Relaxed structures from a DFT study of Si3H8 adsorbed on Si-terminated CoSi2(111) precovered with 9.0 Cl per nm²

They can include metastable forms and reference structures, such as a clean host or a free molecule. Learned potentials proposed many of the starting structures, and made any amorphous part.

A slab (Cl10Co36H8Si75), relaxed in rev-vdW-DF2 with the first 54 atoms held:
129
Lattice="11.3475 0 0 -5.6737 9.8272 0 0 0 30" pbc="T T F"
Si 0 2.184 6
Si 3.783 2.184 6
Si 7.565 2.184 6
Si -1.891 5.46 6
Si 1.891 5.46 6
Si 5.674 5.46 6
Si -3.782 8.735 6
Si 0 8.735 6
Si 3.783 8.735 6
Co 1.891 1.092 6.772
Co 5.674 1.092 6.772
Co 9.456 1.092 6.772
Co 0 4.368 6.772
Co 3.783 4.368 6.772
Co 7.565 4.368 6.772
Co -1.891 7.643 6.772
Co 1.891 7.643 6.772
Co 5.674 7.643 6.772
Si 0 0 7.544
Si 3.783 0 7.544
Si 7.565 0 7.544
Si -1.891 3.276 7.544
Si 1.891 3.276 7.544
Si 5.674 3.276 7.544
Si -3.783 6.552 7.544
Si 0 6.552 7.544
Si 3.783 6.552 7.544
Si 1.891 1.092 9.088
Si 5.674 1.092 9.088
Si 9.456 1.092 9.088
Si 0 4.368 9.088
Si 3.783 4.368 9.088
Si 7.565 4.368 9.088
Si -1.891 7.643 9.088
Si 1.891 7.643 9.088
Si 5.674 7.643 9.088
Co 0 0 9.861
Co 3.783 0 9.861
Co 7.565 0 9.861
Co -1.891 3.276 9.861
Co 1.891 3.276 9.861
Co 5.674 3.276 9.861
Co -3.783 6.552 9.861
Co 0 6.552 9.861
Co 3.783 6.552 9.861
Si 0 2.184 10.633
Si 3.783 2.184 10.633
Si 7.565 2.184 10.633
Si -1.891 5.46 10.633
Si 1.891 5.46 10.633
Si 5.674 5.46 10.633
Si -3.782 8.735 10.633
Si 0 8.735 10.633
Si 3.783 8.735 10.633
Si -1.885 3.265 12.133
Si 1.874 3.26 12.145
Si 5.667 3.265 12.129
Si 3.779 6.536 12.142
Si 7.576 6.525 12.139
Si -1.9 9.795 12.137
Si 1.887 9.801 12.134
Si 5.675 9.8 12.141
Si -0.008 6.524 12.152
Co -0.018 2.164 13.026
Co 3.755 2.159 12.997
Co 7.549 2.166 12.996
Co 1.871 5.443 13.014
Co 5.659 5.436 13.011
Co -3.789 8.692 13.029
Co -0.018 8.711 13.016
Co 3.758 8.702 13.018
Co -1.889 5.43 13.053
Si 1.88 1.06 13.526
Si 5.662 1.098 13.508
Si 9.449 1.067 13.506
Si 3.773 4.359 13.53
Si 7.559 4.359 13.527
Si 5.667 7.627 13.547
Si 0.016 4.347 13.622
Si -1.882 7.624 13.588
Si 1.886 7.626 13.579
Si 4.52 2.589 15.237
Si 8.298 2.579 15.23
Si 0.734 9.214 15.174
Si 0.738 2.551 15.299
Si -1.133 5.879 15.309
Si 2.586 5.869 15.282
Si 6.4 5.851 15.303
Si -3.028 9.098 15.316
Si 4.477 9.09 15.312
Co 2.652 1.47 15.566
Co 6.422 1.532 15.598
Co 10.205 1.465 15.559
Co 4.504 4.787 15.599
Co 8.32 4.778 15.591
Co 6.415 8.042 15.62
Co -1.071 8.077 15.703
Co 2.551 8.07 15.72
Co 0.741 4.688 15.794
Si 0.748 0.394 16.598
Si 4.532 0.46 16.618
Si 8.315 0.471 16.63
Si -1.249 3.589 16.594
Si 2.724 3.587 16.605
Si 6.427 3.694 16.616
Si -3.027 6.948 16.636
Si 4.504 6.943 16.636
Si 0.753 7.639 17.182
Cl 0.748 5.612 17.866
Cl 0.718 0.392 18.659
Cl 4.271 0.611 18.653
Cl 8.541 0.638 18.668
Cl -1.369 3.519 18.656
Cl 2.795 3.499 18.67
Cl 6.39 3.707 18.679
Cl -3.035 6.916 18.701
Cl 4.467 6.927 18.702
Cl 0.751 8.252 19.17
H -0.835 5.754 20.774
H 2.806 5.695 20.979
H 0.948 2.444 21.068
H 9.965 2.312 21.73
Si -0.164 5.277 22.022
Si -0.061 2.931 22.056
Si 2.006 6.158 22.152
H 2.004 7.652 22.173
H -0.974 5.75 23.189
H 0.356 2.477 23.417
H 2.668 5.664 23.398

A slab (Cl10Co36H8Si75), relaxed in rev-vdW-DF2 with the first 54 atoms held:
129
Lattice="11.3475 0 0 -5.6737 9.8272 0 0 0 30" pbc="T T F"
Si 0 2.184 6
Si 3.783 2.184 6
Si 7.565 2.184 6
Si -1.891 5.46 6
Si 1.891 5.46 6
Si 5.674 5.46 6
Si -3.782 8.735 6
Si 0 8.735 6
Si 3.783 8.735 6
Co 1.891 1.092 6.772
Co 5.674 1.092 6.772
Co 9.456 1.092 6.772
Co 0 4.368 6.772
Co 3.783 4.368 6.772
Co 7.565 4.368 6.772
Co -1.891 7.643 6.772
Co 1.891 7.643 6.772
Co 5.674 7.643 6.772
Si 0 0 7.544
Si 3.783 0 7.544
Si 7.565 0 7.544
Si -1.891 3.276 7.544
Si 1.891 3.276 7.544
Si 5.674 3.276 7.544
Si -3.783 6.552 7.544
Si 0 6.552 7.544
Si 3.783 6.552 7.544
Si 1.891 1.092 9.088
Si 5.674 1.092 9.088
Si 9.456 1.092 9.088
Si 0 4.368 9.088
Si 3.783 4.368 9.088
Si 7.565 4.368 9.088
Si -1.891 7.643 9.088
Si 1.891 7.643 9.088
Si 5.674 7.643 9.088
Co 0 0 9.861
Co 3.783 0 9.861
Co 7.565 0 9.861
Co -1.891 3.276 9.861
Co 1.891 3.276 9.861
Co 5.674 3.276 9.861
Co -3.783 6.552 9.861
Co 0 6.552 9.861
Co 3.783 6.552 9.861
Si 0 2.184 10.633
Si 3.783 2.184 10.633
Si 7.565 2.184 10.633
Si -1.891 5.46 10.633
Si 1.891 5.46 10.633
Si 5.674 5.46 10.633
Si -3.782 8.735 10.633
Si 0 8.735 10.633
Si 3.783 8.735 10.633
Si -1.884 3.265 12.133
Si 1.873 3.26 12.145
Si 5.667 3.266 12.128
Si 3.779 6.536 12.141
Si 7.576 6.526 12.139
Si -1.9 9.795 12.137
Si 1.888 9.801 12.133
Si 5.676 9.799 12.141
Si -0.008 6.524 12.152
Co -0.018 2.164 13.026
Co 3.754 2.159 12.996
Co 7.549 2.167 12.995
Co 1.871 5.443 13.014
Co 5.659 5.436 13.012
Co -3.789 8.692 13.031
Co -0.018 8.71 13.014
Co 3.758 8.702 13.018
Co -1.889 5.431 13.054
Si 1.88 1.06 13.528
Si 5.662 1.098 13.504
Si 9.45 1.067 13.505
Si 3.773 4.359 13.529
Si 7.559 4.36 13.527
Si 5.668 7.627 13.549
Si 0.015 4.346 13.623
Si -1.882 7.624 13.59
Si 1.886 7.625 13.578
Si 4.519 2.589 15.235
Si 8.301 2.58 15.227
Si 0.733 9.213 15.173
Si 0.739 2.552 15.3
Si -1.131 5.88 15.31
Si 2.587 5.868 15.281
Si 6.401 5.852 15.303
Si -3.028 9.098 15.319
Si 4.478 9.089 15.312
Co 2.652 1.47 15.568
Co 6.423 1.533 15.59
Co 10.207 1.466 15.557
Co 4.504 4.788 15.598
Co 8.323 4.778 15.591
Co 6.415 8.042 15.623
Co -1.071 8.077 15.706
Co 2.552 8.069 15.72
Co 0.741 4.689 15.793
Si 0.749 0.396 16.602
Si 4.535 0.461 16.616
Si 8.312 0.47 16.612
Si -1.249 3.587 16.604
Si 2.726 3.587 16.609
Si 6.427 3.694 16.605
Si -3.026 6.948 16.638
Si 4.503 6.942 16.642
Si 0.757 7.644 17.19
Cl 0.75 5.614 17.863
Cl 8.538 0.638 18.649
Cl 0.719 0.392 18.663
Cl 4.288 0.616 18.653
Cl -1.355 3.518 18.668
Cl 2.8 3.5 18.674
Cl 6.384 3.709 18.667
Cl -3.036 6.911 18.703
Cl 4.466 6.924 18.709
Cl 0.759 8.244 19.183
H 6.482 1.475 20.903
H 10.256 1.477 21.226
H 8.472 4.66 21.18
H 6.177 4.913 21.923
H 3.552 9.208 21.881
Si 7.223 1.883 22.136
Si 9.325 0.837 22.205
Si 7.471 4.218 22.197
H 6.419 1.443 23.32
H 7.961 4.63 23.547
H 9.911 0.987 23.571

A slab (Cl10Co36H8Si75), relaxed in rev-vdW-DF2 with the first 54 atoms held:
129
Lattice="11.3475 0 0 -5.6737 9.8272 0 0 0 30" pbc="T T F"
Si 0 2.184 6
Si 3.783 2.184 6
Si 7.565 2.184 6
Si -1.891 5.46 6
Si 1.891 5.46 6
Si 5.674 5.46 6
Si -3.782 8.735 6
Si 0 8.735 6
Si 3.783 8.735 6
Co 1.891 1.092 6.772
Co 5.674 1.092 6.772
Co 9.456 1.092 6.772
Co 0 4.368 6.772
Co 3.783 4.368 6.772
Co 7.565 4.368 6.772
Co -1.891 7.643 6.772
Co 1.891 7.643 6.772
Co 5.674 7.643 6.772
Si 0 0 7.544
Si 3.783 0 7.544
Si 7.565 0 7.544
Si -1.891 3.276 7.544
Si 1.891 3.276 7.544
Si 5.674 3.276 7.544
Si -3.783 6.552 7.544
Si 0 6.552 7.544
Si 3.783 6.552 7.544
Si 1.891 1.092 9.088
Si 5.674 1.092 9.088
Si 9.456 1.092 9.088
Si 0 4.368 9.088
Si 3.783 4.368 9.088
Si 7.565 4.368 9.088
Si -1.891 7.643 9.088
Si 1.891 7.643 9.088
Si 5.674 7.643 9.088
Co 0 0 9.861
Co 3.783 0 9.861
Co 7.565 0 9.861
Co -1.891 3.276 9.861
Co 1.891 3.276 9.861
Co 5.674 3.276 9.861
Co -3.783 6.552 9.861
Co 0 6.552 9.861
Co 3.783 6.552 9.861
Si 0 2.184 10.633
Si 3.783 2.184 10.633
Si 7.565 2.184 10.633
Si -1.891 5.46 10.633
Si 1.891 5.46 10.633
Si 5.674 5.46 10.633
Si -3.782 8.735 10.633
Si 0 8.735 10.633
Si 3.783 8.735 10.633
Si 5.664 3.234 12.145
Si -1.88 3.262 12.137
Si 1.9 3.253 12.144
Si 0.003 6.539 12.144
Si 3.773 6.526 12.135
Si 7.563 6.523 12.129
Si -1.895 9.804 12.139
Si 1.87 9.807 12.146
Si 5.666 9.808 12.129
Co 3.78 2.134 13.049
Co 0.002 2.161 13.017
Co 7.548 2.155 13.014
Co -1.895 5.446 13.017
Co 1.881 5.437 13.026
Co 5.651 5.421 13
Co -3.821 8.695 12.992
Co -0.03 8.731 13.047
Co 3.754 8.708 13.003
Si 9.459 1.081 13.508
Si 7.57 4.352 13.506
Si 5.649 7.614 13.521
Si 1.89 1.072 13.552
Si 5.687 1.083 13.648
Si 3.776 4.335 13.554
Si -0.001 4.353 13.555
Si -1.895 7.63 13.552
Si 1.872 7.634 13.555
Si 6.401 5.851 15.23
Si -3.158 9.075 15.185
Si 4.504 9.137 15.234
Si 0.787 2.575 15.309
Si 4.508 2.558 15.312
Si 8.325 2.6 15.278
Si -1.139 5.916 15.311
Si 2.628 5.864 15.303
Si 0.707 9.143 15.311
Co 10.233 1.52 15.554
Co 0.751 4.78 15.621
Co 4.53 4.759 15.611
Co 8.344 4.794 15.551
Co 6.359 8.016 15.62
Co 2.623 8.062 15.613
Co 2.672 1.403 15.687
Co -1.211 8.132 15.69
Co 6.493 1.543 15.791
Si 0.693 0.39 16.608
Si 8.449 0.397 16.61
Si -1.125 3.701 16.593
Si 2.659 3.666 16.622
Si 6.476 3.814 16.607
Si -3.082 6.928 16.61
Si 0.739 6.991 16.638
Si 4.517 6.955 16.628
Si 3.964 0.088 17.148
Cl 5.716 1.102 17.866
Cl 0.42 0.443 18.646
Cl -3.16 6.661 18.648
Cl 8.544 0.32 18.676
Cl 2.626 3.598 18.686
Cl -1.184 3.661 18.655
Cl 6.473 3.934 18.672
Cl 4.434 6.894 18.688
Cl 0.689 6.975 18.704
Cl -2.248 9.605 19.135
H 4.527 2.517 21.031
H 2.657 5.793 21.012
H 0.852 2.461 21.112
H -0.48 4.324 21.916
H 5.835 4.364 21.908
Si 4.612 3.531 22.125
Si 0.75 3.512 22.168
Si 2.675 4.858 22.179
H 4.754 2.808 23.425
H 2.687 5.685 23.427
H 0.613 2.835 23.492

A slab (Cl10Co36H8Si75), relaxed in rev-vdW-DF2 with the first 54 atoms held:
129
Lattice="11.3475 0 0 -5.6737 9.8272 0 0 0 30" pbc="T T F"
Si 0 2.184 6
Si 3.783 2.184 6
Si 7.565 2.184 6
Si -1.891 5.46 6
Si 1.891 5.46 6
Si 5.674 5.46 6
Si -3.782 8.735 6
Si 0 8.735 6
Si 3.783 8.735 6
Co 1.891 1.092 6.772
Co 5.674 1.092 6.772
Co 9.456 1.092 6.772
Co 0 4.368 6.772
Co 3.783 4.368 6.772
Co 7.565 4.368 6.772
Co -1.891 7.643 6.772
Co 1.891 7.643 6.772
Co 5.674 7.643 6.772
Si 0 0 7.544
Si 3.783 0 7.544
Si 7.565 0 7.544
Si -1.891 3.276 7.544
Si 1.891 3.276 7.544
Si 5.674 3.276 7.544
Si -3.783 6.552 7.544
Si 0 6.552 7.544
Si 3.783 6.552 7.544
Si 1.891 1.092 9.088
Si 5.674 1.092 9.088
Si 9.456 1.092 9.088
Si 0 4.368 9.088
Si 3.783 4.368 9.088
Si 7.565 4.368 9.088
Si -1.891 7.643 9.088
Si 1.891 7.643 9.088
Si 5.674 7.643 9.088
Co 0 0 9.861
Co 3.783 0 9.861
Co 7.565 0 9.861
Co -1.891 3.276 9.861
Co 1.891 3.276 9.861
Co 5.674 3.276 9.861
Co -3.783 6.552 9.861
Co 0 6.552 9.861
Co 3.783 6.552 9.861
Si 0 2.184 10.633
Si 3.783 2.184 10.633
Si 7.565 2.184 10.633
Si -1.891 5.46 10.633
Si 1.891 5.46 10.633
Si 5.674 5.46 10.633
Si -3.782 8.735 10.633
Si 0 8.735 10.633
Si 3.783 8.735 10.633
Si -1.885 3.264 12.133
Si 1.873 3.26 12.145
Si 5.667 3.265 12.129
Si 3.779 6.536 12.142
Si 7.576 6.525 12.139
Si -1.9 9.795 12.137
Si 1.888 9.801 12.134
Si 5.675 9.799 12.141
Si -0.008 6.524 12.152
Co -0.019 2.164 13.027
Co 3.754 2.158 12.997
Co 7.55 2.166 12.996
Co 1.871 5.443 13.015
Co 5.659 5.435 13.011
Co -3.789 8.692 13.03
Co -0.018 8.711 13.015
Co 3.757 8.702 13.019
Co -1.888 5.43 13.053
Si 1.88 1.06 13.527
Si 5.662 1.098 13.506
Si 9.45 1.067 13.508
Si 3.773 4.359 13.529
Si 7.56 4.359 13.527
Si 5.667 7.627 13.547
Si 0.015 4.345 13.621
Si -1.882 7.624 13.588
Si 1.886 7.626 13.579
Si 4.519 2.588 15.236
Si 8.3 2.58 15.231
Si 0.734 9.216 15.174
Si 0.738 2.551 15.3
Si 6.402 5.85 15.302
Si -1.13 5.88 15.308
Si 2.587 5.87 15.28
Si -3.029 9.098 15.316
Si 4.477 9.09 15.313
Co 2.651 1.469 15.568
Co 6.422 1.534 15.594
Co 10.205 1.465 15.563
Co 4.504 4.787 15.597
Co 8.324 4.778 15.59
Co 6.414 8.041 15.621
Co -1.07 8.078 15.702
Co 2.55 8.072 15.721
Co 0.743 4.688 15.791
Si 0.749 0.394 16.603
Si 4.534 0.461 16.617
Si 8.313 0.473 16.628
Si -1.248 3.588 16.605
Si 2.725 3.586 16.606
Si 6.428 3.694 16.612
Si -3.024 6.947 16.628
Si 4.502 6.941 16.631
Si 0.753 7.644 17.19
Cl 0.753 5.614 17.859
Cl 0.721 0.382 18.665
Cl 4.285 0.617 18.654
Cl 8.525 0.644 18.668
Cl -1.352 3.523 18.669
Cl 2.8 3.502 18.671
Cl 6.394 3.718 18.674
Cl -3.021 6.927 18.694
Cl 4.45 6.927 18.698
Cl 0.747 8.235 19.185
H 6.398 7.779 21.006
H 4.58 4.469 21.14
H 8.216 4.467 21.139
H -1.791 6.334 21.912
H 3.243 6.337 21.919
Si -3.02 5.527 22.185
Si 4.471 5.528 22.188
Si 6.4 6.869 22.193
H 6.402 7.724 23.422
H 4.325 4.861 23.516
H 8.475 4.862 23.514
